DFT results

r²SCAN predicts that CaPtGa₄ [Cmcm] has a ρ_calc of 7.71 g/cm^3, an energy relative to competing phases of 35 meV atom⁻¹, a cohesive energy (E_coh) of 3.80 eV per atom and an electronic density of states at the Fermi level N(E_F) of 0.28 per eV per atom.
r²SCAN predicts that Pr₂BiO₂ [I4/mmm] has a ρ_calc of 7.52 g/cm^3, an energy relative to competing phases of -88 meV atom⁻¹ and an electronic density of states at the Fermi level N(E_F) of 0.14 per eV per atom.
r²SCAN gives YFe₄Si₂ [Pnnm] a ρ_calc of 6.14 g/cm^3, an energy relative to competing phases of 31 meV atom⁻¹, a cohesive energy (E_coh) of 4.98 eV per atom and an electronic density of states at the Fermi level N(E_F) of 0.42 per eV per atom.
r²SCAN gives La₂Ni₄ZnGe₃ [P4mm] a ρ_calc of 7.62 g/cm^3, an energy relative to competing phases of 45 meV atom⁻¹, a cohesive energy (E_coh) of 4.55 eV per atom and an electronic density of states at the Fermi level N(E_F) of 0.75 per eV per atom.
r²SCAN gives Sc₃GeN₂ [P6₃/mmc] a ρ_calc of 4.66 g/cm^3, an energy relative to competing phases of 47 meV atom⁻¹, a cohesive energy (E_coh) of 5.96 eV per atom and an electronic density of states at the Fermi level N(E_F) of 0.18 per eV per atom.
r²SCAN gives NaCa₄B₃N₆ [Im3̄m] a ρ_calc of 2.65 g/cm^3, an energy relative to competing phases of -17 meV atom⁻¹ and a cohesive energy (E_coh) of 5.33 eV per atom.
r²SCAN predicts that Ni [Fm3̄m] (ISPIN = 1) has a ρ_calc of 9.38 g/cm^3, a cohesive energy (E_coh) of 4.53 eV per atom and an electronic density of states at the Fermi level N(E_F) of 3.422 per eV per atom. Experimentally, Ni (Fm-3m) has a cohesive energy of 4.47 eV per atom (heat of sublimation). Experimentally, Ni (fcc, Fm-3m) has a density of 8.9 g/cm³ (298 K).
r²SCAN predicts that Ti₆Zn₅In [Immm] has a ρ_calc of 6.29 g/cm^3, an energy relative to competing phases of 9 meV atom⁻¹, a cohesive energy (E_coh) of 3.42 eV per atom and an electronic density of states at the Fermi level N(E_F) of 0.45 per eV per atom.
r²SCAN predicts that Ti2GaGe3 [C222] has a ρ_calc of 6.67 g/cm^3, an energy relative to competing phases of 74 meV atom⁻¹, a cohesive energy (E_coh) of 4.36 eV per atom and an electronic density of states at the Fermi level N(E_F) of 0.49 per eV per atom.
r²SCAN gives B2 TiCo (ISPIN = 1) a ρ_calc of 6.90 g/cm^3, a cohesive energy (E_coh) of 4.95 eV per atom and an electronic density of states at the Fermi level N(E_F) of 1.413 per eV per atom.
r²SCAN gives Hf3AlC2 MAX phase [P63/mmc] a ρ_calc of 10.65 g/cm^3, an energy relative to competing phases of -1 meV atom⁻¹, a cohesive energy (E_coh) of 7.22 eV per atom and an electronic density of states at the Fermi level N(E_F) of 0.22 per eV per atom. In the lab, it shows a density of 10.65 g/cm³ (theoretical density from lattice parameters).
r²SCAN gives Sc3AlO6 [R-3] a ρ_calc of 3.90 g/cm^3, an energy relative to competing phases of -1 meV atom⁻¹ and a cohesive energy (E_coh) of 6.99 eV per atom.